| Compound | Theory | Result |
|---|---|---|
| CH3CH(CH3)NC(CH3)N on θ-CuAl2(101), Al/Cu termination | rev-vdW-DF2 | nearest surface Al distance from adsorbate C 2.38 Å; nearest surface Al distance from adsorbate N 1.89 Å; nearest surface Cu distance from adsorbate N 2.10 Å; d_max(C-C) within the adsorbate 1.53 Å; maximum C-N bond length within the adsorbate 1.46 Å |
| CH3C(C)NCCH2 on η2-CuAl(001) with mixed Al/Cu termination (cell axes ordered b < c < a) | rev-vdW-DF2 | nearest surface Al distance from adsorbate C 1.94 Å; nearest surface Cu distance from adsorbate C 2.13 Å; nearest surface Al distance from adsorbate N 1.93 Å; d_max(C-C) within the adsorbate 1.51 Å; maximum C-N bond length within the adsorbate 1.45 Å |